Computed values

CaCN2 (R-3m)
functional: r²SCAN+rVV10
density: 2.32 g/cm³
energy above competing phases: -451 meV/atom
cohesive energy: 5.94 eV/atom
measured: density = 2.29 g/cm³ (hexagonal, 298 K)

CuBr (Fm-3m)
functional: r²SCAN, of the electrons alone, at long wavelengths
refractive index: 2.626
birefringence: 0.000
measured: CuBr (F-43m): refractive index = 2.12 (printed as n_e)

Ge1 Hf3 Ir3 Si2 (P-62m, no. 189)
functional: r²SCAN
density: 14.37 g/cm³
energy above competing phases: 34 meV/atom
cohesive energy: 7.00 eV/atom
states at Fermi level: 0.42 per eV per atom

thorium nitride bromide (P4/nmm, no. 129)
functional: HSE06
calculated least direct gap: 3.74 eV
calculated band gap with spin-orbit coupling: 3.58 eV